Calculated properties

Au3Ge [I4/mcm, No. 140], pressure: 9 GPa / PET-OMat-S (machine-learned potential) (remark: doubtful: it relaxed to a cell whose proportions differ from the given one's by over 8%) / volume per atom: 17.0 A^3/atom
Cu2Ru2Co3 [C2/m, No. 12] / PBEsol / volume per atom: 11.5 A^3/atom
Ga2GeN [P63/mmc], at 6 GPa / r2SCAN / volume per atom: 13.2 A^3/atom
Bi2AlGa [Fdd2, No. 43] / PBEsol / volume per atom: 31.9 A^3/atom
PbHg2ZnS4 [R3m] / r2SCAN / volume per atom: 26.3 A^3/atom
Pt3Sc2Mg2 [R-3m, No. 166] / PBEsol / volume per atom: 18.2 A^3/atom
Sn2NaTe3 [Immm, No. 71] / PBEsol / volume per atom: 29.9 A^3/atom
Ag2Mn2AsS6 [C2/m, No. 12], C2/m chemical order, 67% hetero-pairs / MACE-MPA-0 (machine-learned potential) (remark: not the ground state) / volume per atom: 21.6 A^3/atom